First-principles data

r²SCAN gives an In atom (bonded to 5 O; 3.64 Å from the defect) at an O vacancy (charge +2; the missing O was bonded to 3 In and 1 Ga; nearest metals In at 2.0 Å, In at 2.1 Å, Ga at 2.3 Å, In at 2.5 Å and Ga at 3.3 Å) in a-InGaO (In:Ga = 1:1) (remark: not checked against measurements; a learned potential made the glass; without the cell's charged background, about 0.2 eV higher per unit of positive charge; with the core hole its sign may differ) an initial-state In 1s binding energy relative to the average for indium in the defect-free film of 0.40 eV and a defect-induced initial-state shift in the In 1s binding energy of the same atom of 0.01 eV.